Computed values

1. YSO [P1]: HISS (remark: doubtful: it includes the strain energy of another functional's geometry) energy per atom referenced to the Cm-ordered phase with 82% unlike pairs -142.7 meV per atom